Relaxed structures from a DFT study of the reaction Al(CH3)2Cl* → Al(CH3)Cl* + CH3* on Al-terminated γ-TiAl(110) precovered with 8.8 Cl per nm²

They can include metastable forms and reference structures, such as a clean host or a free molecule. Learned potentials proposed many of the starting structures, and made any amorphous part.

A slab (Al48Cl12Ti36), relaxed in rev-vdW-DF2 with the first 48 atoms held:
96
Lattice="12.1905 0 0 -4.0635 11.2331 0 0 0 25" pbc="T T F"
Al 0 1.404 6
Al 4.064 1.404 6
Al 8.127 1.404 6
Al 0 4.212 6
Al 4.064 4.212 6
Al 8.127 4.212 6
Al 0 7.021 6
Al 4.064 7.021 6
Al 8.127 7.021 6
Al 0 9.829 6
Al 4.064 9.829 6
Al 8.127 9.829 6
Ti 2.032 0 7.404
Ti 6.095 0 7.404
Ti 10.159 0 7.404
Ti 2.032 2.808 7.404
Ti 6.095 2.808 7.404
Ti 10.159 2.808 7.404
Ti -2.032 5.617 7.404
Ti 2.032 5.617 7.404
Ti 6.095 5.617 7.404
Ti -2.032 8.425 7.404
Ti 2.032 8.425 7.404
Ti 6.095 8.425 7.404
Al 0 1.404 8.808
Al 4.064 1.404 8.808
Al 8.127 1.404 8.808
Al 0 4.212 8.808
Al 4.064 4.212 8.808
Al 8.127 4.212 8.808
Al 0 7.021 8.808
Al 4.064 7.021 8.808
Al 8.127 7.021 8.808
Al 0 9.829 8.808
Al 4.064 9.829 8.808
Al 8.127 9.829 8.808
Ti 2.032 0 10.212
Ti 6.095 0 10.212
Ti 10.159 0 10.212
Ti 2.032 2.808 10.212
Ti 6.095 2.808 10.212
Ti 10.159 2.808 10.212
Ti -2.032 5.617 10.212
Ti 2.032 5.617 10.212
Ti 6.095 5.617 10.212
Ti -2.032 8.425 10.212
Ti 2.032 8.425 10.212
Ti 6.095 8.425 10.212
Al 8.147 1.41 11.618
Al 8.117 4.204 11.604
Al 4.072 6.964 11.581
Al 8.108 7.015 11.561
Al 0.013 7.079 11.63
Al 4.082 9.817 11.569
Al 8.113 9.825 11.6
Al -0.012 1.444 11.652
Al 4.042 1.361 11.658
Al 4.046 4.139 11.7
Al 0.015 4.241 11.674
Al -0.002 9.871 11.759
Ti 6.07 8.352 12.915
Ti 10.133 2.882 12.981
Ti 6.099 5.524 12.998
Ti -2.063 5.723 12.971
Ti 2.064 5.652 13.008
Ti -2.139 8.439 13.005
Ti 2.16 8.426 12.985
Ti 6.096 11.188 12.966
Ti 6.177 2.702 13.123
Ti 2.264 11.215 13.091
Ti 1.762 0.036 13.171
Ti 1.94 2.749 13.231
Al 4.091 1.28 14.287
Al 4.186 6.982 14.279
Al 8.011 7 14.26
Al -0.021 7.029 14.36
Al 8.236 4.284 14.522
Al 4.302 9.739 14.473
Al 8.837 1.387 14.736
Al 11.472 1.423 14.76
Al 7.374 9.737 14.825
Al 4.676 4.214 14.918
Al -1.022 4.302 14.983
Cl 2.088 4.408 15.037
Cl -2.172 9.659 15.018
Cl 6.704 1.491 15.326
Cl 1.394 1.447 15.504
Al 1.574 9.483 15.454
Cl 4.294 0.001 16.31
Cl 0.391 7.86 16.561
Cl 10.037 1.3 16.726
Cl 8.131 4.481 16.684
Cl 3.452 9.677 16.773
Cl 7.331 9.202 16.914
Cl 4.601 3.941 17.044
Cl -0.478 4.445 17.044
